isolated slab with 6 metal-atom layers built from bulk P21/c ZrO2 in the (001) orientation, 2×1 cell, bare, doped with 1 La for Zr and 1 F for O per 54 Å² cell, dopants in the second cation layer / one-shot HSE06 on r²SCAN+rVV10 orbitals and geometries (remark: the same calculation in r2SCAN+rVV10 missed its lab check) / segregation energy from the film's middle (negative if favorable) -0.457 eV per La
a free-standing (-111) film of 6 cation layers cut from monoclinic (P21/c) Hf0.5Zr0.5O2, Hf and Zr in alternate planes, bare, doped with 1 La for Hf and 1 F for O per 44 Å² cell, dopants in the outermost cation layer / r²SCAN on r²SCAN+rVV10 geometries (remark: the same calculation in r2SCAN+rVV10 missed its lab check) / segregation energy from the film's middle (negative if favorable) -2.500 eV per La